NbCuGa2 [P4/mmm, tetragonal]
functional: r²SCAN
net spin moment: 0.00 μB per atom

rutile zinc(II) fluoride
functional: r²SCAN
mass density: 4.96 g cm⁻³
energy relative to the most stable decomposition products: -2559 meV/atom
E_coh per atom: 3.67 eV atom⁻¹
expt.: density = 4.84 g/cm³ (tetragonal), cohesive energy = 244.8 kcal/mol, or 3.539 eV per atom

Na4Ba3Ge2N6 [C2/m, monoclinic]
functional: r²SCAN with the gap of HSE06, with independent particles
imaginary part of the film's refractive index at 193 nm: 1.23
film refractive index at 193 nm: 2.17

palladium monosulfide (PdS) [P42/mmc, tetragonal]
functional: HSE
theoretical minimum vertical gap between the valence and conduction bands: 1.06 eV
expt.: PdS (P42/m): band gap = 1.6 eV

MgPd3O6 [Cmmm], wavelength: 193
functional: HSE
n(193 nm, HSE06): 1.85
birefringence at 193 nm from the HSE06 band structure: 0.811

CoGeTe [Pbca]
functional: r²SCAN+rVV10
bulk modulus B: 116 GPa

LaPt2Si2 [I4/mmm, tetragonal]
functional: r²SCAN
bulk modulus B: 136 GPa

Re6IrB3 [P63mc, hexagonal]
functional: a learned potential, on a structure that the potential relaxed and DFT didn't
mean atomic volume of the structure optimised with a machine-learned potential and not with DFT: 11.82 Å3/atom
MLIP formation energy (MLIP-relaxed structure, no DFT relaxation): -0.168 eV atom⁻¹
ML-potential decomposition energy (negative if stable, structure relaxed by the potential and not by DFT): 114 meV/atom